Zn16Hf15WO48 (zinc hafnium tungsten oxide) in R3, #146 was studied in DFT-HSE06, where its theoretical SOC-corrected band gap equals 1.75 eV, its density ρ equals 8.39 g/cm^3 and its signed distance to the hull of all other phases (positive above) equals 87 meV atom⁻¹. Y4Ta12O35Se in Cm, #8 was studied in r2SCANh, where its theoretical SOC-corrected band gap equals 2.44 eV, its density ρ equals 8.09 g/cm^3 and its signed distance to the hull of all other phases (positive above) equals 39 meV atom⁻¹. ordered In0.9375Al0.0625N in I-43m, #217 was studied in DFT-HSE06, where its theoretical SOC-corrected band gap equals 0.72 eV. Sr3PbGa2Ta2O12 in R-3, #148 was studied in DFT-HSE06, where its theoretical SOC-corrected band gap equals 4.93 eV. TlAg16Ga7B8O32 in P1, #1 was studied in r2SCANh, where its theoretical SOC-corrected band gap equals 1.43 eV, its density ρ equals 6.91 g/cm^3 and its signed distance to the hull of all other phases (positive above) equals 102 meV atom⁻¹. In15Sn16SbO56 in R-3m was studied in DFT-HSE06, where its theoretical SOC-corrected band gap equals 1.66 eV. Within DFT-HSE06, CaMg9Si10As20 in P21, #4 is found to have a theoretical SOC-corrected band gap of 2.04 eV. Y11AgTa4O28 (yttrium silver tantalum oxide) in P2, #3 was studied in r2SCANh, where its theoretical SOC-corrected band gap equals 1.44 eV, its density ρ equals 6.44 g/cm^3 and its signed distance to the hull of all other phases (positive above) equals 42 meV atom⁻¹. CuMg23Cd7InO32 in Cm, #8 was studied in r2SCANh, where its theoretical SOC-corrected band gap equals 1.02 eV, its density ρ equals 4.17 g/cm^3 and its signed distance to the hull of all other phases (positive above) equals 128 meV atom⁻¹. Within r2SCANh, TiZn16Sn7Si8P32 in P-4, #81 is found to have a theoretical SOC-corrected band gap of 1.63 eV, a density ρ of 3.96 g/cm^3 and a signed distance to the hull of all other phases (positive above) of 30 meV atom⁻¹. Within DFT-HSE06, Cu6GeSi2S9 in Imm2, #44 is found to have a theoretical SOC-corrected band gap of 0.81 eV. Ti4Sn11TeO32 in Fmmm, #69 was studied in r2SCANh, where its theoretical SOC-corrected band gap equals 2.09 eV, its density ρ equals 6.33 g/cm^3 and its signed distance to the hull of all other phases (positive above) equals 48 meV atom⁻¹. In16RuMo7O48 (indium ruthenium molybdenum oxide) in Cmmm, #65 was studied in r2SCANh, where its theoretical SOC-corrected band gap equals 1.21 eV and its density ρ equals 6.41 g/cm^3. Within r2SCANh, In8Ga24BiP31 (indium gallium bismuth phosphide) in P1, #1 is found to have a theoretical SOC-corrected band gap of 1.97 eV, a density ρ of 4.50 g/cm^3 and a signed distance to the hull of all other phases (positive above) of 30 meV atom⁻¹. Within r2SCANh, CuZn6Be6InS14 in R3, #146 is found to have a theoretical SOC-corrected band gap of 2.76 eV, a density ρ of 3.63 g/cm^3 and a signed distance to the hull of all other phases (positive above) of 60 meV atom⁻¹. Within r2SCANh, CdAl12Sn5O24 (cadmium aluminum tin oxide) in Pm, #6 is found to have a theoretical SOC-corrected band gap of 4.18 eV, a density ρ of 3.91 g/cm^3 and a signed distance to the hull of all other phases (positive above) of 124 meV atom⁻¹. TlMg3Zn8Te12 in P1 was studied in HSEsol, where its theoretical SOC-corrected band gap equals 0.92 eV and its signed distance to the hull of all other phases (positive above) equals 43 meV atom⁻¹. K23Bi8CuCl48 (potassium bismuth copper chloride) in P1, #1 was studied in HSEsol, where its theoretical SOC-corrected band gap equals 3.04 eV, its density ρ equals 2.89 g/cm^3 and its signed distance to the hull of all other phases (positive above) equals 7 meV atom⁻¹. PbLu5Y6O18 (lead lutetium yttrium oxide) in Pm, #6 was studied in DFT-HSE06, where its theoretical SOC-corrected band gap equals 1.74 eV. Within r2SCANh, Y8In7SbO24 in P-1, #2 is found to have a theoretical SOC-corrected band gap of 2.58 eV, a density ρ of 6.44 g/cm^3 and a signed distance to the hull of all other phases (positive above) of 99 meV atom⁻¹. Within DFT-HSE06, K6TaNb5O18 (potassium tantalum niobium oxide) in Pmm2, #25 is found to have a theoretical SOC-corrected band gap of 2.98 eV. Ba18Y11BiMo6O54 in P-1, #2 was studied in DFT-HSE06, where its theoretical SOC-corrected band gap equals 0.93 eV. Within r2SCANh, Ca8HgGe15O40 in Cm, #8 is found to have a theoretical SOC-corrected band gap of 2.47 eV, a density ρ of 5.34 g/cm^3 and a signed distance to the hull of all other phases (positive above) of 27 meV atom⁻¹. Within r2SCANh, Cd7TlP16 in P1 is found to have a theoretical SOC-corrected band gap of 0.79 eV.